Q: What does r²SCAN give for an O atom (neighbours In at 2.07 Å (which has 4 O), In at 2.14 Å (5 O), In at 2.17 Å (5 O); 2.42 Å from the defect) at an O vacancy (charge 0; the missing O was bonded to 4 In; nearest metals In at 1.8 Å, In at 2.0 Å, In at 2.4 Å, In at 2.7 Å and In at 3.9 Å) in a-In–Ga–Zn–O with cation ratio In:Ga:Zn = 10:1:1 (remark: such values missed their lab check; a learned potential made the glass)?
A: The ¹⁷O quadrupole coupling C_Q (eQV_zz/h) is 5.97 MHz and the asymmetry parameter of the nuclear quadrupole interaction is 0.60.

Q: What does rev-vdW-DF2 give for an ordered monolayer of the phosphonic acid C11H25O3P (R-PO(OH)2 → RPO3H* + H*, R = undecyl, H* on a surface anion) on unpassivated (101̄0) face of wurtzite ZnO (3.98 molecules per nm², 2 per cell) (remark: this kind of calculation missed its lab check; a proton has passed between the heads, so the equation gives their average form)?
A: The d_SAM (top uncoated-surface atom to top adsorbate atom, excl. H) is 13.2 Å.